* gas-phase dissociative ionization e⁻ + MoCp(allyl) → MoCp + allyl⁺ + 2 e⁻: B2GP-PLYP-D3(BJ)//ωB97X-D3(BJ) (remark: not checked against measurements; a ground state's spin is unsure) minimum energy thermochemically required for the reaction at 0 K 11.89 eV
* gas-phase DEA reaction GeH₂F₂ + e⁻ → GeHF₂⁻ + H: r²SCAN-D4//ωB97X-D3(BJ) (remark: not checked against measurements) minimum energy thermochemically required for the reaction at 0 K 0.88 eV
* the gas-phase dissociative electron attachment e⁻ + Ir(O)H → IrH + O⁻: r²SCAN-D4//ωB97X-D3(BJ) (remark: not checked against measurements) minimum energy thermochemically required for the reaction at 0 K 3.65 eV
* ion-pair production in the gas phase (e + WO₂F₂ → WOF₂⁺ + O⁻ + e): r²SCAN-D4//ωB97X-D3(BJ) (remark: not checked against measurements) minimum energy thermochemically required for the reaction at 0 K 14.93 eV
* gas-phase dissociative ionization e⁻ + VCp → V⁺ + Cp + 2 e⁻: ωB97M-V//ωB97X-D3(BJ) (remark: not checked against measurements; unsure, as CCSD(T) disagrees) minimum energy thermochemically required for the reaction at 0 K 10.03 eV
* gas-phase dissociative electron attachment e⁻ + SiEtF → SiF + C2H5⁻: ωB97M-V//ωB97X-D3(BJ) (remark: not checked against measurements) minimum energy thermochemically required for the reaction at 0 K 3.32 eV
* ion-pair production in the gas phase (e + MoO₂Cl₂ → MoO₂Cl⁺ + Cl⁻ + e): PBE0-D3(BJ)//ωB97X-D3(BJ) (remark: not checked against measurements) minimum energy thermochemically required for the reaction at 0 K 10.04 eV
* the gas-phase dissociative ionization e⁻ + InH(NMe3) → In(NMe3)⁺ + H + 2 e⁻: CCSD(T)//ωB97X-D3(BJ) (remark: not checked against measurements) minimum energy thermochemically required for the reaction at 0 K 7.34 eV